formula  space group  system  theory  result
CsCdBr3  P63/mmc  (10-10) surface, 13.2 Å film  SevenNet-l3i5+D3(BJ) (machine-learned potential)  surface energy 0.1 J/m²
AgHF2  #166  (11-20) surface, 5.5 Å film  DFT (PBEsol)  ionization energy 5.9 eV